compound & method & remark & log10(k$_{f}$/s⁻¹) at 200 °C & log10(k$_{f}$/s⁻¹) at 300 °C & log10(k$_{f}$/s⁻¹) at 400 °C & log10 of the backward rate constant in site⁻¹ s⁻¹ at 300 °C and unit coverages \\
\hline
elementary step *EtCp → *cyclo[C(CHCH$_{3}$)CHCHCHCH] + *H over Ru(10$\bar{1}$1) & harmonic transition-state theory on rev-vdW-DF2 & this method missed its lab check on barriers & 13.0 & 13.1 & 13.1 & 6.8 \\
surface reaction SiH$_{2}$_ads → SiH_ads + H_ads on single-crystal Mo(111) & harmonic transition-state theory on optB88-vdW//rev-vdW-DF2 & the same calculation in rev-vdW-DF2 missed its lab check on barriers & 12.0 & 12.2 & 12.4 & 8.9 \\